Simulation summary

ZrGeO4 (I41/a) was studied in r2SCAN + SOC, where its valence spin splitting equals 0.00 meV, its valence spin splitting coefficient α equals 0.00 eV Å, its conduction spin splitting equals 0.00 meV and its conduction spin splitting coefficient α equals 0.00 eV Å.
hexagonal Sc5Si3 (#193) was studied in r2SCAN, where its elastic constant (C11) equals 217 GPa, its elastic constant (C12) equals 50.8 GPa, its elastic constant (C13) equals 36.7 GPa, its elastic constant (C33) equals 160 GPa and its elastic constant (C44) equals 72.4 GPa.